Calculated properties

Crystal  Case  Method  Remark  Result
Zn on Ru's site in amorphous Ru50Ta50  mean over sites  r2SCAN meta-GGA  not checked against measurements; a learned potential made the glass; only 2 sites gave a value; sites were chosen for an easy hop of the host's atom  defect-pair binding energy with a neighbouring V_Ru (positive: attractive, negative: repulsive) -0.20 eV; vacancy-mediated migration barrier into an adjacent Ru vacancy 0.46 eV
substitutional P on the Ru site in amorphous Ru80P20  average over sites  r2SCAN meta-GGA  not checked against measurements; a learned potential made the glass; some hops differ from the host atom's; sites were chosen for an easy hop of the host's atom  defect-pair binding energy with a neighbouring V_Ru (positive: attractive, negative: repulsive) 0.16 eV